Computed values

monoclinic Cu$_{2}$Au$_{3}$Zn$_{2}$ (#12) by r2SCAN meta-GGA -> closest Cu–Cu contact distance 2.54 Å, nearest-neighbour bond length d(Au–Zn) 2.56 Å, nearest-neighbour bond length d(Cu–Au) 2.60 Å
cubic Ni$_{3}$Zn (#221) by r2SCAN meta-GGA -> closest Ni–Ni contact distance 2.50 Å, nearest-neighbour bond length d(Ni–Zn) 2.50 Å
tetragonal Ra$_{2}$CaCu$_{2}$HgO$_{6}$ (#123) by r2SCAN meta-GGA -> nearest-neighbour bond length d(Cu–O) 1.95 Å, nearest-neighbour bond length d(Hg–O) 1.97 Å, nearest-neighbour bond length d(Ca–O) 2.49 Å, nearest-neighbour bond length d(Ra–O) 2.80 Å
Ba2AgGa4Sn3 (P-4m2) by r2SCAN meta-GGA -> nearest-neighbour bond length d(Ga–Sn) 2.74 Å, nearest-neighbour bond length d(Ag–Ga) 2.79 Å, nearest-neighbour bond length d(Ba–Ag) 3.66 Å
trigonal Cr$_{5}$Te$_{8}$ (#164) by r²SCAN+rVV10 -> nearest-neighbour bond length d(Cr–Te) 2.71 Å
hexagonal Sr$_{2}$Mg$_{6}$In$_{3}$ (#189) by r2SCAN meta-GGA -> nearest-neighbour bond length d(Mg–In) 2.88 Å, nearest-neighbour bond length d(Sr–In) 3.61 Å
monoclinic CsUVO$_{6}$ (#14) by r2SCAN meta-GGA -> nearest-neighbour bond length d(V–O) 1.61 Å, nearest-neighbour bond length d(U–O) 1.80 Å, nearest-neighbour bond length d(Cs–O) 3.06 Å
hexagonal LaY$_{2}$Ga$_{6}$ (#191) by r2SCAN meta-GGA -> closest Ga–Ga contact distance 2.40 Å, nearest-neighbour bond length d(Y–Ga) 3.23 Å, nearest-neighbour bond length d(La–Ga) 3.25 Å
V2Pd5Au5 (P-1) by r2SCAN meta-GGA -> nearest-neighbour bond length d(V–Pd) 2.69 Å, closest Au–Au contact distance 2.78 Å, nearest-neighbour bond length d(Pd–Au) 2.79 Å
cubic Mn-I boracite (Mn$_{3}$B$_{7}$O$_{13}$I) by r²SCAN+U -> nearest-neighbour bond length d(B–O) 1.44 Å, nearest-neighbour bond length d(Mn–O) 2.13 Å, nearest-neighbour bond length d(Mn–I) 3.08 Å
orthorhombic Cs$_{2}$PbO$_{3}$ (#63) by r2SCAN meta-GGA -> nearest-neighbour bond length d(Pb–O) 2.04 Å, nearest-neighbour bond length d(Cs–O) 2.98 Å
TaNiPtCu (I-4m2) by r2SCAN meta-GGA -> nearest-neighbour bond length d(Ni–Cu) 2.68 Å, nearest-neighbour bond length d(Ta–Ni) 2.68 Å, nearest-neighbour bond length d(Ta–Pt) 2.68 Å
Ba2SrPbSe4 (P2/m) by r²SCAN+rVV10 -> nearest-neighbour bond length d(Pb–Se) 3.14 Å, nearest-neighbour bond length d(Sr–Se) 3.14 Å, nearest-neighbour bond length d(Ba–Se) 3.26 Å
Y4AuZn2Al (R-3m) by r2SCAN meta-GGA -> nearest-neighbour bond length d(Y–Au) 3.05 Å, nearest-neighbour bond length d(Y–Zn) 3.05 Å, nearest-neighbour bond length d(Y–Al) 3.12 Å
Y3Mg3RhAl2 (P-62m) by r2SCAN meta-GGA -> nearest-neighbour bond length d(Mg–Rh) 2.78 Å, nearest-neighbour bond length d(Mg–Al) 2.89 Å, nearest-neighbour bond length d(Y–Rh) 2.97 Å
π-SnS (P213) by r²SCAN+rVV10 -> nearest-neighbour bond length d(Sn–S) 2.61 Å
cubic ScTiFe$_{4}$ (#216) by r2SCAN meta-GGA -> closest Fe–Fe contact distance 2.45 Å, nearest-neighbour bond length d(Sc–Fe) 2.88 Å, nearest-neighbour bond length d(Ti–Fe) 2.88 Å
monoclinic V$_{2}$H (#12) by r2SCAN meta-GGA -> nearest-neighbour bond length d(V–H) 1.78 Å
BaMg2Cl6 (P-31m) by r²SCAN+rVV10 -> nearest-neighbour bond length d(Mg–Cl) 2.50 Å, nearest-neighbour bond length d(Ba–Cl) 3.06 Å
B2 KBr by r²SCAN+rVV10 -> nearest-neighbour bond length d(K–Br) 3.40 Å
orthorhombic K$_{3}$Sm(BO$_{3}$)$_{2}$ (#62) by r2SCAN meta-GGA -> nearest-neighbour bond length d(B–O) 1.37 Å, nearest-neighbour bond length d(Sm–O) 2.35 Å, nearest-neighbour bond length d(K–O) 2.61 Å
monoclinic Zn$_{2}$AsPO$_{7}$ (#8) by r2SCAN meta-GGA -> nearest-neighbour bond length d(P–O) 1.51 Å, nearest-neighbour bond length d(As–O) 1.67 Å, nearest-neighbour bond length d(Zn–O) 1.98 Å
trigonal LiBaCu$_{2}$P$_{2}$ (#164) by r2SCAN meta-GGA -> nearest-neighbour bond length d(Cu–P) 2.38 Å, nearest-neighbour bond length d(Li–Cu) 2.55 Å, nearest-neighbour bond length d(Ba–P) 3.24 Å
monoclinic Hf$_{2}$TiNi$_{2}$Pd$_{2}$As$_{4}$ (#6) by r2SCAN meta-GGA -> nearest-neighbour bond length d(Ni–As) 2.36 Å, nearest-neighbour bond length d(Pd–As) 2.48 Å, nearest-neighbour bond length d(Ti–As) 2.49 Å, nearest-neighbour bond length d(Hf–As) 2.69 Å
tetragonal Y$_{2}$Ru$_{5}$SiB$_{2}$ (#127) by r2SCAN meta-GGA -> nearest-neighbour bond length d(Ru–B) 2.25 Å, nearest-neighbour bond length d(Ru–Si) 2.60 Å, nearest-neighbour bond length d(Y–B) 2.69 Å
monoclinic BaReN$_{3}$ (#15) by r2SCAN meta-GGA -> nearest-neighbour bond length d(Re–N) 1.73 Å, nearest-neighbour bond length d(Ba–N) 2.69 Å
triclinic C$_{10}$H$_{12}$CdN$_{10}$O$_{12}$ (#2) by r²SCAN+rVV10 -> nearest-neighbour bond length d(O–H) 0.97 Å, nearest-neighbour bond length d(N–H) 1.02 Å, nearest-neighbour bond length d(C–H) 1.08 Å, nearest-neighbour bond length d(C–O) 1.23 Å, nearest-neighbour bond length d(O–N) 1.24 Å, nearest-neighbour bond length d(C–N) 1.33 Å
orthorhombic KCe$_{2}$CuS$_{4}$ (#63) by r2SCAN meta-GGA -> nearest-neighbour bond length d(Cu–S) 2.33 Å, nearest-neighbour bond length d(Ce–S) 2.78 Å, nearest-neighbour bond length d(K–S) 3.24 Å
tetragonal Cu$_{2}$AlSnSe$_{4}$ (#121) by r2SCAN meta-GGA -> nearest-neighbour bond length d(Al–Se) 2.40 Å, nearest-neighbour bond length d(Cu–Se) 2.43 Å, nearest-neighbour bond length d(Sn–Se) 2.75 Å
monoclinic Sc$_{2}$Ni$_{2}$Si (#15) by r2SCAN meta-GGA -> nearest-neighbour bond length d(Ni–Si) 2.34 Å, nearest-neighbour bond length d(Sc–Ni) 2.67 Å
rhombohedral Mg$_{2}$ScCr$_{3}$S$_{8}$ (#166) by r2SCAN meta-GGA -> nearest-neighbour bond length d(Mg–S) 2.42 Å, nearest-neighbour bond length d(Cr–S) 2.43 Å, nearest-neighbour bond length d(Sc–S) 2.55 Å
BaRhPdSn2 (P4/nmm) by r2SCAN meta-GGA -> nearest-neighbour bond length d(Rh–Sn) 2.65 Å, nearest-neighbour bond length d(Pd–Sn) 2.74 Å, nearest-neighbour bond length d(Ba–Pd) 3.53 Å